Relaxed structures from a DFT study of interstitial F at the coincidence interface of RuAl(110) with Ti-terminated TiN(111)

They can include metastable forms and reference structures, such as a clean host or a free molecule. Learned potentials proposed many of the starting structures, and made any amorphous part.

A periodic cell (Al78FN63Ru78Ti84), relaxed in r2SCAN with the first 68 atoms held:
304
Lattice="-2.9827 8.4365 0 -17.8964 -4.2182 0 0.049 0.2962 22.4024" pbc="T T T"
N -12.57 -0.913 18.349
N -15.535 -0.338 18.343
N -14.607 4.693 18.337
N -14.542 -3.151 18.364
N -17.485 -2.55 18.403
N -9.612 -1.518 18.416
N -18.515 0.248 18.357
N -7.617 0.705 18.439
N -10.617 1.309 18.4
N -13.598 1.882 18.378
N -16.556 2.457 18.387
N -19.497 3.048 18.406
N -8.658 3.514 18.415
N -11.647 4.104 18.364
N -3.623 5.074 18.389
N -6.622 5.694 18.447
N -4.571 7.875 18.431
N -4.587 0.071 18.464
N -2.596 2.283 18.455
N -5.631 2.909 18.454
N -9.627 6.313 18.472
Ti -12.896 -2.577 19.523
Ti -15.791 -1.997 19.533
Ti -11.995 2.434 19.497
Ti -0.883 2.808 19.515
Ti -14.958 3.036 19.514
Ti -12.997 5.222 19.54
Ti -4.922 6.165 19.546
Ti -7.98 -0.923 19.558
Ti -10.929 -0.317 19.562
Ti -13.887 0.222 19.587
Ti -2.849 0.608 19.623
Ti -16.855 0.752 19.596
Ti -5.904 1.201 19.615
Ti -8.972 1.828 19.593
Ti -3.946 3.429 19.582
Ti -17.883 3.623 19.553
Ti -7.011 4.033 19.61
Ti -10.038 4.619 19.611
Ti -1.94 5.539 19.564
Ti -7.95 6.827 19.589
Ti -2.895 8.449 19.572
Ru -15.34 4.634 21.64
Ru -18.453 4.808 21.649
Ru -12.335 0.42 21.672
Ru -9.36 0.365 21.673
Ru -15.378 0.53 21.69
Ru -18.414 0.641 21.697
Ru -0.652 0.641 21.748
Ru -12.19 4.625 21.726
Ru -3.452 4.836 21.716
Ru -6.486 0.363 21.788
Ru -9.165 4.659 21.817
Ru -6.302 4.822 21.774
Al -10.859 -1.746 21.929
Al -13.932 -1.593 21.899
Al -17.003 -1.483 21.92
Ru -3.638 0.549 21.852
Al -13.752 2.548 21.922
Al -10.732 2.527 21.921
Al -16.845 2.63 21.941
Al -7.798 2.546 21.99
Al -4.996 2.647 22.024
Al -2.088 2.718 21.974
Al -19.919 2.755 21.967
Al -10.791 6.669 22.092
Al -4.99 6.977 22.1
Al -7.888 6.814 22.215
Al -16.958 -3.952 1.529
Ru -15.45 -1.881 1.53
Ru -12.425 -1.935 1.523
Al -16.938 0.245 1.502
Al -13.911 0.187 1.487
Al -10.908 0.155 1.504
Ru -15.4 2.307 1.539
Al -16.92 4.435 1.483
Al -13.89 4.38 1.499
Al -2.035 4.484 1.539
Ru -9.43 -1.962 1.599
Ru -18.447 -1.842 1.583
Al -7.958 0.174 1.598
Al -2.049 0.268 1.619
Ru -12.386 2.271 1.553
Ru -9.415 2.277 1.597
Ru -6.463 2.31 1.643
Ru -18.428 2.361 1.558
Ru -3.513 2.355 1.631
Al -10.884 4.364 1.593
Al -4.969 4.452 1.62
Ru -3.511 6.599 1.636
Al -5.017 0.218 1.674
Al -7.9 4.404 1.657
Ru -9.441 6.493 1.732
Ru -6.461 6.566 1.737
Al -13.928 -1.906 3.637
Ru -18.426 0.223 3.638
Ru -15.429 0.206 3.598
Ru -12.422 0.194 3.606
Ru -18.41 4.437 3.624
Ru -15.418 4.416 3.609
Al -16.929 -1.893 3.67
Al -10.939 -1.916 3.676
Ru -9.443 0.192 3.667
Ru -6.477 0.202 3.741
Ru -0.517 0.229 3.686
Al -19.899 2.334 3.717
Al -16.922 2.32 3.655
Al -13.921 2.304 3.653
Al -10.926 2.303 3.7
Al -2.015 2.329 3.737
Ru -12.431 4.402 3.655
Ru -9.438 4.411 3.723
Ru -6.458 4.43 3.749
Ru -3.491 4.443 3.707
Ru -3.498 0.222 3.75
Al -7.953 2.31 3.756
Al -4.983 2.324 3.776
Al -10.955 6.521 3.773
Al -7.958 6.536 3.833
Al -4.969 6.548 3.806
Ru -15.423 -1.918 5.744
Al -16.932 0.194 5.693
Al -13.936 0.203 5.663
Al -10.934 0.22 5.722
Al -16.914 4.419 5.718
Al -13.941 4.429 5.732
Ru -18.403 -1.924 5.814
Ru -12.432 -1.896 5.753
Ru -9.462 -1.888 5.827
Al -7.966 0.22 5.82
Al -1.99 0.198 5.83
Ru -18.407 2.298 5.796
Ru -15.437 2.312 5.752
Ru -12.447 2.327 5.769
Ru -9.455 2.336 5.837
Al -19.89 4.412 5.757
Al -10.948 4.435 5.778
Al -4.974 4.421 5.848
Al -1.997 4.407 5.788
Al -4.984 0.211 5.865
Ru -6.475 2.326 5.889
Ru -3.488 2.305 5.877
Al -7.972 4.437 5.851
Ru -9.467 6.55 5.892
Ru -6.468 6.536 5.903
Ru -3.474 6.518 5.863
Al -13.914 -1.911 7.811
Ru -15.44 0.173 7.754
Ru -12.454 0.255 7.756
Al -13.992 2.34 7.838
Al -16.872 -1.966 7.883
Al -10.946 -1.86 7.895
Ru -18.385 0.141 7.873
Ru -0.469 0.144 7.92
Ru -9.472 0.271 7.895
Al -16.927 2.287 7.879
Al -10.995 2.37 7.901
Ru -18.396 4.382 7.855
Ru -15.436 4.441 7.852
Ru -3.469 4.379 7.948
Ru -12.444 4.464 7.854
Ru -6.484 0.243 7.984
Ru -3.464 0.186 7.977
Al -19.866 2.252 7.964
Al -4.975 2.307 8.021
Al -1.958 2.257 7.976
Al -7.999 2.366 8.002
Ru -6.491 4.436 7.966
Ru -9.506 4.473 7.954
Al -4.958 6.497 8.003
Al -10.974 6.593 7.996
Al -7.983 6.556 8.019
Al -13.977 0.234 9.68
Al -16.859 0.042 9.817
Al -11.038 0.37 9.807
Al -16.891 4.365 9.841
Al -13.947 4.492 9.764
Al -19.761 4.314 9.932
Al -1.932 4.281 9.946
Al -1.859 0.082 9.992
Al -4.93 0.195 10.016
Al -7.997 0.354 9.984
Al -5 4.41 9.971
Al -11.118 4.507 9.99
Al -8.086 4.49 9.987
Ru -15.232 -1.96 10.056
Ru -12.437 -1.692 10.066
Ru -15.558 2.185 10.146
Ru -12.659 2.348 10.078
Ru -18.221 -2.047 10.167
Ru -9.501 -1.739 10.224
Ru -18.397 2.191 10.192
Ru -9.646 2.416 10.182
Ru -3.431 6.395 10.213
Ru -6.465 6.51 10.224
Ru -9.507 6.616 10.248
Ru -3.397 2.232 10.265
Ru -6.502 2.407 10.27
F -14.525 4.709 11.537
Ti -13.046 -2.505 12.287
Ti -16.021 -1.991 12.298
Ti -10.866 -0.474 12.349
Ti -13.879 0.226 12.314
Ti -11.792 2.438 12.303
Ti -1.049 2.825 12.342
Ti -14.825 2.892 12.306
Ti -17.881 3.635 12.334
Ti -2.002 5.736 12.349
Ti -4.981 6.303 12.317
Ti -7.941 6.835 12.332
Ti -7.899 -1.048 12.363
Ti -3.06 0.616 12.381
Ti -16.929 0.892 12.367
Ti -5.947 1.204 12.391
Ti -8.832 1.832 12.373
Ti -3.954 3.433 12.361
Ti -6.873 4.02 12.399
Ti -9.83 4.618 12.414
Ti -12.74 5.234 12.366
Ti -3.062 8.466 12.397
N -12.205 0.74 13.444
N -16.265 -3.664 13.46
N -11.227 -2.089 13.485
N -14.296 -1.435 13.471
N -17.275 -0.82 13.488
N -9.234 0.139 13.501
N -1.37 1.169 13.513
N -15.231 1.33 13.496
N -18.219 1.982 13.525
N -13.177 3.542 13.505
N -2.34 4.009 13.508
N -16.195 4.153 13.455
N -5.278 4.599 13.528
N -8.23 5.174 13.54
N -11.178 5.764 13.537
N -6.272 -0.463 13.57
N -4.306 1.771 13.553
N -7.224 2.364 13.577
N -10.178 2.951 13.552
N -3.323 6.808 13.556
N -6.299 7.394 13.573
Ti -14.604 -3.127 14.657
Ti -17.569 -2.524 14.691
Ti -9.561 -1.531 14.717
Ti -12.574 -0.924 14.683
Ti -15.568 -0.325 14.665
Ti -18.572 0.303 14.704
Ti -7.607 0.683 14.746
Ti -10.565 1.274 14.684
Ti -13.533 1.863 14.67
Ti -2.643 2.299 14.722
Ti -16.55 2.491 14.696
Ti -19.524 3.116 14.702
Ti -11.55 4.091 14.74
Ti -14.573 4.704 14.679
Ti -3.639 5.134 14.716
Ti -6.607 5.711 14.728
Ti -9.574 6.295 14.731
Ti -4.632 7.931 14.748
Ti -4.637 0.087 14.773
Ti -5.603 2.895 14.76
Ti -8.563 3.498 14.767
N -12.908 -2.603 15.908
N -15.89 -2.007 15.929
N -10.919 -0.39 15.932
N -13.903 0.206 15.915
N -16.886 0.809 15.931
N -11.908 2.412 15.935
N -14.894 3.012 15.915
N -17.874 3.626 15.931
N -12.903 5.236 15.938
N -7.925 -0.985 15.986
N -2.969 0.624 15.995
N -5.945 1.227 16.009
N -8.925 1.821 15.978
N -0.978 2.823 15.956
N -3.962 3.432 15.984
N -6.939 4.043 16
N -9.915 4.642 15.987
N -1.971 5.638 15.959
N -4.955 6.25 15.989
N -7.928 6.851 16.009
N -2.965 8.451 15.961
Ti -14.212 -1.467 17.145
Ti -11.239 -2.058 17.171
Ti -17.207 -0.875 17.169
Ti -6.279 -0.449 17.242
Ti -9.279 0.165 17.215
Ti -12.259 0.759 17.18
Ti -1.292 1.141 17.229
Ti -15.223 1.346 17.19
Ti -18.2 1.923 17.201
Ti -7.269 2.356 17.243
Ti -10.272 2.962 17.188
Ti -13.266 3.559 17.151
Ti -2.313 3.94 17.209
Ti -16.228 4.163 17.154
Ti -5.303 4.565 17.238
Ti -19.194 4.756 17.193
Ti -11.266 5.781 17.226
Ti -3.27 6.755 17.213
Ti -6.264 7.378 17.249
Ti -4.267 1.754 17.272
Ti -8.294 5.194 17.259

A slab (Al78FN63Ru78Ti84, net moment 15 μB), relaxed in r2SCAN with the first 68 atoms held:
304
Lattice="-2.9827 8.4365 0 -17.8964 -4.2182 0 0 0 33.09" pbc="T T F"
N -14.542 -3.151 12.512
N -12.57 -0.913 12.497
N -15.535 -0.338 12.491
N -18.515 0.248 12.505
N -10.617 1.309 12.548
N -13.598 1.882 12.526
N -16.556 2.457 12.535
N -11.647 4.104 12.512
N -14.607 4.693 12.485
N -3.623 5.074 12.537
N -17.485 -2.55 12.551
N -9.612 -1.518 12.564
N -4.587 0.071 12.612
N -7.617 0.705 12.587
N -2.596 2.283 12.603
N -5.631 2.909 12.602
N -19.497 3.048 12.554
N -8.658 3.514 12.564
N -6.622 5.694 12.595
N -9.627 6.313 12.62
N -4.571 7.875 12.579
Ti -11.995 2.434 13.645
Ti -12.896 -2.577 13.671
Ti -15.791 -1.997 13.681
Ti -18.78 -1.41 13.663
Ti -7.98 -0.923 13.706
Ti -10.929 -0.317 13.71
Ti -13.887 0.222 13.735
Ti -16.855 0.752 13.744
Ti -19.837 1.321 13.712
Ti -8.972 1.828 13.741
Ti -14.958 3.036 13.662
Ti -3.946 3.429 13.73
Ti -17.883 3.623 13.701
Ti -20.792 4.231 13.72
Ti -12.997 5.222 13.688
Ti -4.922 6.165 13.694
Ti -7.95 6.827 13.738
Ti -2.849 0.608 13.771
Ti -5.904 1.201 13.764
Ti -7.011 4.033 13.758
Ti -10.038 4.619 13.76
Ru -15.47 -3.628 15.797
Ru -12.335 0.42 15.821
Ru -9.36 0.365 15.821
Ru -15.378 0.53 15.838
Ru -18.414 0.641 15.845
Ru -15.34 4.634 15.788
Ru -6.486 0.363 15.936
Ru -0.652 0.641 15.897
Ru -12.19 4.625 15.875
Ru -6.302 4.822 15.922
Ru -3.452 4.836 15.864
Al -13.932 -1.593 16.047
Ru -3.638 0.549 16
Ru -9.165 4.659 15.965
Al -10.859 -1.746 16.077
Al -17.003 -1.483 16.068
Al -13.752 2.548 16.07
Al -10.732 2.527 16.069
Al -7.798 2.546 16.138
Al -16.845 2.63 16.089
Al -2.088 2.718 16.123
Al -19.919 2.755 16.115
Al -7.808 -1.767 16.24
Al -4.996 2.647 16.172
Al -4.99 6.977 16.248
Al -7.888 6.814 16.363
F -14.546 4.725 5.262
Ti -17.893 -4.204 6.53
Ti -12.909 -2.583 6.482
Ti -15.883 -1.997 6.511
Ti -18.885 -1.392 6.526
Ti -7.931 -0.971 6.547
Ti -10.901 -0.343 6.527
Ti -13.896 0.226 6.512
Ti -16.884 0.827 6.513
Ti -19.881 1.419 6.527
Ti -8.917 1.846 6.539
Ti -11.881 2.435 6.526
Ti -14.893 3.034 6.49
Ti -17.905 3.628 6.522
Ti -9.923 4.658 6.546
Ti -12.881 5.258 6.502
Ti -2.976 0.622 6.553
Ti -5.942 1.236 6.553
Ti -3.969 3.437 6.555
Ti -6.939 4.049 6.555
Ti -4.963 6.247 6.55
Ti -7.93 6.864 6.555
N -16.228 -3.671 7.636
N -11.243 -2.051 7.607
N -14.238 -1.446 7.62
N -17.216 -0.86 7.626
N -12.243 0.761 7.635
N -15.228 1.343 7.619
N -18.215 1.948 7.636
N -13.236 3.575 7.606
N -16.221 4.166 7.6
N -6.276 -0.439 7.673
N -9.249 0.166 7.657
N -1.312 1.149 7.656
N -4.291 1.76 7.678
N -7.269 2.373 7.673
N -10.245 2.981 7.656
N -2.308 3.96 7.654
N -5.289 4.572 7.677
N -8.267 5.186 7.67
N -11.231 5.796 7.657
N -3.302 6.775 7.657
N -6.281 7.387 7.679
Ti -14.561 -3.136 8.82
Ti -17.544 -2.546 8.845
Ti -9.586 -1.521 8.844
Ti -12.579 -0.926 8.822
Ti -15.558 -0.324 8.827
Ti -18.544 0.271 8.845
Ti -13.576 1.889 8.825
Ti -16.548 2.482 8.827
Ti -11.587 4.116 8.85
Ti -14.57 4.704 8.819
Ti -4.622 0.088 8.899
Ti -7.604 0.695 8.878
Ti -10.583 1.295 8.856
Ti -2.628 2.277 8.876
Ti -5.612 2.891 8.89
Ti -19.535 3.082 8.851
Ti -8.598 3.508 8.882
Ti -3.629 5.095 8.872
Ti -6.613 5.707 8.885
Ti -9.595 6.316 8.873
Ti -4.621 7.908 8.877
N -12.906 -2.601 10.069
N -15.878 -2.009 10.081
N -18.864 -1.41 10.103
N -7.937 -0.977 10.125
N -10.921 -0.38 10.089
N -13.901 0.213 10.071
N -2.961 0.611 10.138
N -16.877 0.803 10.078
N -5.948 1.226 10.149
N -19.86 1.403 10.102
N -8.934 1.836 10.121
N -11.923 2.433 10.084
N -14.906 3.021 10.068
N -3.962 3.417 10.127
N -17.875 3.614 10.081
N -6.953 4.037 10.139
N -20.853 4.217 10.107
N -9.934 4.65 10.119
N -12.915 5.249 10.084
N -4.95 6.237 10.129
N -7.939 6.85 10.147
Ti -16.206 -3.687 11.349
Ti -11.243 -2.051 11.324
Ti -14.215 -1.462 11.313
Ti -17.206 -0.879 11.325
Ti -12.26 0.762 11.333
Ti -15.224 1.346 11.343
Ti -18.196 1.917 11.349
Ti -10.281 2.971 11.347
Ti -13.266 3.564 11.308
Ti -16.227 4.158 11.313
Ti -6.279 -0.448 11.39
Ti -9.28 0.169 11.362
Ti -1.286 1.131 11.379
Ti -4.27 1.754 11.418
Ti -7.278 2.36 11.392
Ti -2.309 3.938 11.36
Ti -5.303 4.562 11.387
Ti -8.295 5.195 11.408
Ti -11.267 5.785 11.374
Ti -3.272 6.752 11.366
Ti -6.267 7.378 11.399
Al -16.867 4.734 18.047
Al -16.899 -3.649 18.086
Ru -15.394 -1.576 18.088
Ru -12.378 -1.639 18.081
Ru -18.389 -1.535 18.134
Al -16.878 0.547 18.073
Al -13.86 0.485 18.06
Al -10.866 0.45 18.071
Ru -15.347 2.605 18.097
Ru -12.338 2.563 18.107
Ru -9.369 2.569 18.144
Ru -18.371 2.665 18.112
Al -13.844 4.675 18.061
Al -1.973 4.786 18.099
Ru -9.386 -1.671 18.152
Al -7.918 0.466 18.154
Al -4.97 0.514 18.222
Al -1.992 0.57 18.17
Ru -6.415 2.607 18.186
Ru -3.46 2.657 18.174
Al -10.842 4.658 18.151
Al -7.854 4.7 18.209
Al -4.912 4.754 18.168
Ru -3.454 6.903 18.183
Ru -9.395 6.785 18.277
Ru -6.41 6.865 18.279
Al -16.864 -1.577 20.23
Al -13.877 -1.602 20.206
Al -10.898 -1.624 20.236
Ru -18.356 0.535 20.219
Ru -15.365 0.513 20.199
Ru -12.377 0.488 20.202
Ru -9.41 0.482 20.241
Ru -0.455 0.545 20.244
Al -16.857 2.628 20.216
Al -13.864 2.601 20.217
Ru -18.351 4.747 20.2
Ru -15.366 4.716 20.191
Ru -12.384 4.695 20.228
Al -7.931 -1.625 20.315
Ru -6.434 0.497 20.289
Ru -3.442 0.53 20.292
Al -19.838 2.647 20.263
Al -10.883 2.594 20.25
Al -7.911 2.601 20.288
Al -4.928 2.626 20.298
Al -1.952 2.644 20.272
Ru -9.393 4.702 20.28
Ru -6.403 4.729 20.291
Ru -3.429 4.752 20.259
Al -4.91 6.858 20.334
Al -7.906 6.833 20.36
Al -16.851 -3.694 22.337
Ru -15.363 -1.593 22.337
Ru -12.389 -1.606 22.342
Al -16.856 0.517 22.321
Al -13.874 0.507 22.315
Al -10.899 0.5 22.341
Ru -15.366 2.617 22.335
Ru -12.385 2.608 22.349
Al -16.856 4.73 22.314
Al -13.881 4.717 22.326
Ru -18.345 -1.586 22.362
Ru -9.417 -1.612 22.381
Al -7.925 0.5 22.375
Al -4.932 0.51 22.39
Al -1.936 0.523 22.373
Ru -18.343 2.628 22.354
Ru -9.404 2.611 22.382
Ru -6.42 2.618 22.403
Ru -3.434 2.627 22.395
Al -10.902 4.716 22.359
Al -7.908 4.726 22.388
Al -4.915 4.736 22.384
Al -1.937 4.739 22.355
Ru -9.411 6.83 22.416
Ru -6.411 6.843 22.425
Ru -3.421 6.851 22.396
Al -13.876 -1.598 24.444
Ru -18.34 0.515 24.444
Ru -15.364 0.512 24.426
Ru -12.391 0.508 24.436
Al -16.852 2.622 24.448
Al -13.879 2.617 24.445
Ru -18.343 4.734 24.434
Ru -15.37 4.726 24.429
Ru -12.394 4.722 24.448
Al -16.85 -1.594 24.452
Al -10.906 -1.602 24.466
Al -7.924 -1.602 24.494
Ru -9.413 0.507 24.462
Ru -6.425 0.51 24.48
Ru -3.431 0.516 24.479
Ru -0.442 0.52 24.459
Al -19.827 2.625 24.478
Al -10.902 2.616 24.468
Al -7.916 2.618 24.494
Al -4.925 2.621 24.499
Al -1.935 2.625 24.479
Ru -9.409 4.723 24.472
Ru -6.416 4.728 24.483
Ru -3.426 4.732 24.472
Al -7.912 6.838 24.512
Al -4.916 6.842 24.506
Al -16.841 -3.709 26.537
Ru -15.362 -1.597 26.546
Al -16.846 0.512 26.526
Al -13.881 0.511 26.523
Al -10.911 0.511 26.539
Ru -15.364 2.622 26.544
Al -16.855 4.729 26.524
Al -13.888 4.732 26.53
Al -10.91 4.733 26.548
Al -1.925 4.731 26.547
Ru -18.333 -1.596 26.561
Ru -12.396 -1.599 26.552
Ru -9.42 -1.599 26.572
Al -7.925 0.511 26.557
Al -4.927 0.51 26.563
Al -1.929 0.509 26.555
Ru -18.331 2.622 26.558
Ru -12.397 2.62 26.553
Ru -9.417 2.62 26.575
Ru -6.421 2.621 26.587
Ru -3.423 2.621 26.581
Al -7.917 4.732 26.561
Al -4.917 4.731 26.562
Ru -9.413 6.839 26.589
Ru -6.414 6.839 26.593
Ru -3.417 6.84 26.581

A slab (Al78FN63Ru78Ti84, net moment 15 μB), relaxed in r2SCAN with the first 68 atoms held:
304
Lattice="-2.9827 8.4365 0 -17.8964 -4.2182 0 0 0 33.09" pbc="T T F"
N -14.542 -3.151 12.512
N -12.57 -0.913 12.497
N -15.535 -0.338 12.491
N -18.515 0.248 12.505
N -10.617 1.309 12.548
N -13.598 1.882 12.526
N -16.556 2.457 12.535
N -11.647 4.104 12.512
N -14.607 4.693 12.485
N -3.623 5.074 12.537
N -17.485 -2.55 12.551
N -9.612 -1.518 12.564
N -4.587 0.071 12.612
N -7.617 0.705 12.587
N -2.596 2.283 12.603
N -5.631 2.909 12.602
N -19.497 3.048 12.554
N -8.658 3.514 12.564
N -6.622 5.694 12.595
N -9.627 6.313 12.62
N -4.571 7.875 12.579
Ti -11.995 2.434 13.645
Ti -12.896 -2.577 13.671
Ti -15.791 -1.997 13.681
Ti -18.78 -1.41 13.663
Ti -7.98 -0.923 13.706
Ti -10.929 -0.317 13.71
Ti -13.887 0.222 13.735
Ti -16.855 0.752 13.744
Ti -19.837 1.321 13.712
Ti -8.972 1.828 13.741
Ti -14.958 3.036 13.662
Ti -3.946 3.429 13.73
Ti -17.883 3.623 13.701
Ti -20.792 4.231 13.72
Ti -12.997 5.222 13.688
Ti -4.922 6.165 13.694
Ti -7.95 6.827 13.738
Ti -2.849 0.608 13.771
Ti -5.904 1.201 13.764
Ti -7.011 4.033 13.758
Ti -10.038 4.619 13.76
Ru -15.47 -3.628 15.797
Ru -12.335 0.42 15.821
Ru -9.36 0.365 15.821
Ru -15.378 0.53 15.838
Ru -18.414 0.641 15.845
Ru -15.34 4.634 15.788
Ru -6.486 0.363 15.936
Ru -0.652 0.641 15.897
Ru -12.19 4.625 15.875
Ru -6.302 4.822 15.922
Ru -3.452 4.836 15.864
Al -13.932 -1.593 16.047
Ru -3.638 0.549 16
Ru -9.165 4.659 15.965
Al -10.859 -1.746 16.077
Al -17.003 -1.483 16.068
Al -13.752 2.548 16.07
Al -10.732 2.527 16.069
Al -7.798 2.546 16.138
Al -16.845 2.63 16.089
Al -2.088 2.718 16.123
Al -19.919 2.755 16.115
Al -7.808 -1.767 16.24
Al -4.996 2.647 16.172
Al -4.99 6.977 16.248
Al -7.888 6.814 16.363
F -14.563 -3.122 5.262
Ti -12.887 -2.584 6.486
Ti -15.902 -1.991 6.489
Ti -18.872 -1.397 6.534
Ti -7.921 -0.963 6.54
Ti -10.916 -0.372 6.52
Ti -0.017 0.01 6.542
Ti -13.891 0.247 6.513
Ti -16.887 0.818 6.519
Ti -19.872 1.428 6.533
Ti -8.914 1.845 6.537
Ti -11.899 2.448 6.517
Ti -14.869 3.03 6.514
Ti -3.972 3.437 6.546
Ti -17.887 3.627 6.498
Ti -9.913 4.658 6.539
Ti -12.903 5.256 6.522
Ti -4.965 6.247 6.548
Ti -2.977 0.622 6.55
Ti -5.948 1.235 6.556
Ti -6.941 4.049 6.559
Ti -7.932 6.862 6.557
N -16.224 -3.674 7.613
N -11.229 -2.045 7.632
N -14.231 -1.458 7.599
N -17.226 -0.851 7.634
N -9.255 0.165 7.646
N -12.233 0.763 7.63
N -15.232 1.354 7.627
N -18.213 1.94 7.633
N -10.248 2.978 7.647
N -13.23 3.577 7.631
N -2.306 3.961 7.649
N -16.223 4.166 7.599
N -11.244 5.793 7.646
N -6.275 -0.439 7.676
N -1.315 1.151 7.663
N -4.292 1.76 7.676
N -7.27 2.374 7.674
N -5.29 4.572 7.676
N -8.266 5.185 7.674
N -3.302 6.772 7.662
N -6.283 7.387 7.679
Ti -14.565 -3.14 8.814
Ti -17.538 -2.543 8.844
Ti -9.591 -1.516 8.845
Ti -12.568 -0.926 8.823
Ti -15.565 -0.33 8.826
Ti -18.542 0.274 8.845
Ti -10.584 1.295 8.848
Ti -13.568 1.888 8.833
Ti -16.557 2.483 8.828
Ti -19.528 3.083 8.847
Ti -14.57 4.71 8.826
Ti -4.623 0.087 8.9
Ti -7.604 0.696 8.878
Ti -2.63 2.278 8.874
Ti -5.613 2.891 8.89
Ti -8.599 3.507 8.882
Ti -11.584 4.112 8.851
Ti -3.629 5.094 8.869
Ti -6.614 5.707 8.887
Ti -9.594 6.316 8.873
Ti -4.623 7.908 8.879
N -12.907 -2.6 10.069
N -15.878 -2.012 10.079
N -18.864 -1.41 10.103
N -7.938 -0.978 10.126
N -10.92 -0.377 10.089
N -13.901 0.209 10.071
N -2.962 0.611 10.138
N -16.877 0.803 10.078
N -5.949 1.226 10.149
N -19.859 1.403 10.101
N -8.935 1.836 10.12
N -11.919 2.432 10.085
N -14.907 3.021 10.07
N -3.963 3.416 10.127
N -17.877 3.615 10.08
N -6.954 4.036 10.138
N -20.851 4.218 10.106
N -9.933 4.65 10.12
N -12.913 5.25 10.087
N -4.951 6.236 10.13
N -7.937 6.85 10.146
Ti -16.207 -3.686 11.348
Ti -11.242 -2.051 11.327
Ti -14.215 -1.462 11.309
Ti -17.206 -0.879 11.325
Ti -12.261 0.762 11.334
Ti -15.223 1.345 11.342
Ti -10.28 2.971 11.347
Ti -13.267 3.564 11.31
Ti -16.227 4.158 11.313
Ti -6.28 -0.448 11.388
Ti -9.278 0.17 11.362
Ti -1.286 1.131 11.377
Ti -4.27 1.754 11.418
Ti -18.198 1.917 11.351
Ti -7.277 2.361 11.392
Ti -2.31 3.938 11.36
Ti -5.303 4.562 11.386
Ti -8.296 5.195 11.407
Ti -11.266 5.785 11.374
Ti -3.271 6.752 11.364
Ti -6.266 7.379 11.4
Al -16.867 4.732 18.047
Al -16.899 -3.651 18.087
Ru -15.394 -1.578 18.088
Ru -12.378 -1.641 18.081
Ru -18.389 -1.537 18.134
Al -10.866 0.448 18.071
Al -16.878 0.545 18.073
Al -13.86 0.483 18.06
Ru -15.347 2.603 18.097
Ru -12.338 2.561 18.107
Ru -9.369 2.566 18.144
Ru -18.371 2.662 18.112
Al -13.844 4.673 18.062
Al -1.973 4.784 18.099
Ru -9.386 -1.674 18.152
Al -7.918 0.463 18.154
Al -4.97 0.512 18.222
Al -1.992 0.568 18.17
Ru -6.415 2.604 18.186
Ru -3.46 2.654 18.174
Al -10.842 4.655 18.151
Al -7.855 4.698 18.209
Al -4.912 4.751 18.168
Ru -3.454 6.901 18.183
Ru -9.395 6.783 18.277
Ru -6.41 6.862 18.279
Al -16.864 -1.582 20.23
Al -13.877 -1.607 20.206
Al -10.898 -1.629 20.237
Ru -18.356 0.531 20.219
Ru -15.366 0.508 20.199
Ru -12.377 0.484 20.202
Ru -9.409 0.477 20.241
Ru -0.455 0.54 20.244
Al -16.857 2.623 20.216
Al -13.864 2.597 20.218
Ru -18.352 4.742 20.2
Ru -15.366 4.712 20.192
Ru -12.384 4.69 20.228
Al -7.931 -1.63 20.316
Ru -6.434 0.492 20.289
Ru -3.442 0.525 20.292
Al -19.838 2.642 20.263
Al -10.883 2.589 20.25
Al -7.911 2.597 20.288
Al -4.928 2.622 20.298
Al -1.953 2.639 20.272
Ru -9.393 4.697 20.28
Ru -6.404 4.724 20.291
Ru -3.43 4.748 20.259
Al -4.911 6.854 20.334
Al -7.906 6.829 20.36
Al -16.851 -3.701 22.337
Ru -15.364 -1.599 22.337
Ru -12.389 -1.612 22.342
Al -16.856 0.51 22.322
Al -13.874 0.501 22.316
Al -10.9 0.494 22.341
Ru -15.366 2.61 22.335
Ru -12.386 2.602 22.349
Al -16.857 4.723 22.315
Al -13.881 4.71 22.326
Ru -18.345 -1.592 22.363
Ru -9.417 -1.619 22.381
Al -7.925 0.494 22.376
Al -4.932 0.504 22.39
Al -1.936 0.517 22.373
Ru -18.343 2.622 22.354
Ru -9.405 2.605 22.383
Ru -6.42 2.612 22.403
Ru -3.435 2.621 22.395
Al -10.902 4.71 22.359
Al -7.908 4.719 22.388
Al -4.916 4.73 22.385
Al -1.938 4.733 22.355
Ru -9.411 6.823 22.416
Ru -6.411 6.837 22.425
Ru -3.422 6.845 22.396
Al -13.876 -1.605 24.445
Ru -18.34 0.508 24.445
Ru -15.364 0.505 24.426
Ru -12.391 0.501 24.436
Al -16.852 2.615 24.448
Al -13.879 2.61 24.445
Ru -18.343 4.727 24.434
Ru -15.37 4.719 24.429
Ru -12.394 4.715 24.448
Al -16.85 -1.601 24.452
Al -10.906 -1.609 24.466
Al -7.924 -1.609 24.494
Ru -9.413 0.499 24.462
Ru -6.426 0.503 24.48
Ru -3.431 0.509 24.479
Ru -0.442 0.513 24.459
Al -19.827 2.618 24.478
Al -10.902 2.608 24.468
Al -7.917 2.611 24.494
Al -4.925 2.614 24.5
Al -1.935 2.618 24.479
Ru -9.409 4.716 24.472
Ru -6.416 4.721 24.483
Ru -3.426 4.725 24.472
Al -7.913 6.831 24.512
Al -4.916 6.835 24.506
Al -16.842 -3.718 26.537
Ru -15.362 -1.606 26.546
Al -16.846 0.504 26.526
Al -13.881 0.503 26.523
Al -10.911 0.502 26.539
Ru -15.364 2.613 26.544
Al -16.855 4.721 26.524
Al -13.888 4.724 26.53
Al -10.91 4.724 26.548
Al -1.925 4.723 26.547
Ru -18.334 -1.604 26.561
Ru -12.396 -1.607 26.552
Ru -9.421 -1.607 26.572
Al -7.925 0.503 26.557
Al -4.927 0.502 26.563
Al -1.93 0.501 26.555
Ru -18.332 2.613 26.558
Ru -12.398 2.611 26.553
Ru -9.417 2.612 26.575
Ru -6.422 2.612 26.587
Ru -3.424 2.613 26.581
Al -7.917 4.724 26.561
Al -4.917 4.723 26.562
Ru -9.413 6.831 26.589
Ru -6.414 6.831 26.593
Ru -3.418 6.832 26.581
